{"formula": "Si5C3SnGe", "sg": "Cm", "xc": "PET-OMat-S (machine-learned potential)", "remark": "doubtful: the cell and its end members may not have kept one structure", "ΔH_mix relative to Si5C3Ge2 (Cm) and Si5C3Sn2 (Cm) [meV/atom]": 27.91}